Computed values

Co3Ti3Ge2Si in P-62m, -3% strain along [11-20], no Poisson relaxation by DFT-PBEsol -> magnetic moment per atom 0.00 μ_B/atom
ZnCd2PbSe4 in P1, P1-type order, 58% pairs of dissimilar atoms by DFT-PBEsol -> hole effective mass mh* harmonically averaged over directions 0.643 m0, E_rel (reference: Cm ordering, 46% unlike pairs) -11.89 meV/atom
SbCr2AlO6 in R3 by DFT-HSE06 -> modulus of rigidity (Hill average) 88.11 GPa, Hill-averaged Young's modulus 230.9 GPa, stiffness matrix element C11 341.6 GPa, stiffness matrix element C12 168.7 GPa, stiffness matrix element C13 142.2 GPa, stiffness matrix element C33 259.6 GPa
RhBiF6 in R-3 by SevenNet-l3i5 (machine-learned potential) -> mean atomic volume 15.9 A^3/atom
Ga4N2PAs in P3m1 by MS-PBEl -> mean atomic volume 16.4 A^3/atom
Ag7Co in Fm-3m, same cell size and shape as CoPd7 by DFT-HSE06 (remark: doubtful) -> modulus of rigidity (Hill average) 63.69 GPa, Hill-averaged Young's modulus 173.0 GPa, stiffness matrix element C11 249.4 GPa, stiffness matrix element C12 180.6 GPa, stiffness matrix element C44 96.15 GPa, ν_VRH 0.358
GaAl3Zn4Rh4Ir4 in P-42m by DFT-r2SCAN (remark: doubtful) -> density of states within about 0.4 eV of the Fermi energy 0.275 states/eV per atom
orthorhombic Bi2Se3 in Pnma, -1.5% biaxial strain in the (001) plane by DFT-HSE06 -> computed E_gap 1.55 eV; vs lab value: unstrained Bi2Se3 (tetradymite, R-3m): band gap = 0.27 eV (298 K)
Al3InN2As2 in R3m by DFT-r2SCAN -> mean atomic volume 17.4 A^3/atom
WIrO4 in I41md, ε_[100] = -1.6%, uniaxial by CHGNet 0.3.0 (machine-learned potential) -> E(ε) − E(0) 2.623 meV/atom, uniaxial stress (+ tensile, − compressive) -4.516 GPa
PbPd7Sb2 in Fmmm by DFT-r2SCAN -> mean atomic volume 18.3 A^3/atom
WMo3O12 in Cm, (001) in-plane biaxial strain of +2% by rev-vdW-DF2 (remark: doubtful) -> hole effective mass mh* harmonically averaged over directions 1.865 m0